Simulation summary

According to AM05, a neutral cadmium monovacancy (V<sub>Cd</sub>) (next to 4 S) in Cd<sub>6</sub>S<sub>4</sub>SeTe (space group R3) (24-atom cell) (remark: doubtful) has a net spin magnetisation per cell of 0.002 Bohr magnetons and a largest atomic spin magnetic moment of 0.000 Bohr magnetons. At the r2SCAN+rVV10 level, the neutral hydrogen interstitial (H<sub>i</sub>) in Be<sub>2</sub>F<sub>5</sub>Rb (space group C2) (32-atom cell) shows a net spin magnetisation per cell of 1 Bohr magnetons and a largest atomic spin magnetic moment of 0.773 Bohr magnetons. At the PBEsol level, Te substituting for Nb in tetragonal YNbO4 (space group I41/a) (25% Te) shows a net spin magnetisation per cell of 1 Bohr magnetons. At the optB88-vdW level, germanium-site vanadium in thortveitite-type Ge<sub>2</sub>O<sub>7</sub>Sc<sub>2</sub> (1 in 6) shows a net spin magnetisation per cell of 1 Bohr magnetons and a largest atomic spin magnetic moment of 0.857 Bohr magnetons.